DFT results

| Compound | Case | Method | Distance between manganese and the coordinating oxygen of the ligand [Å] | Shortest Mn–OH2 bond length [Å] | Longest Mn–water bond distance [Å] |
|---|---|---|---|---|---|
| aqueous species Mn(HO<sub>2</sub>)(H<sub>2</sub>O)<sub>5</sub>⁺ | octahedral, sextet, ligand bound by 1 O, protonated at O; ligand, in any protonation state: peroxide | B3LYP-D4/C-PCM with no outer waters | 2.076 | 2.229 | 2.258 |
| aqueous species Mn(H<sub>3</sub>SiO<sub>4</sub>)(H<sub>2</sub>O)<sub>5</sub>⁺ | octahedral, sextet, ligand bound by 1 O, protonated at O ×3; ligand, in any protonation state: silicate | B3LYP-D4/C-PCM with no outer waters | 2.051 | 2.245 | 2.272 |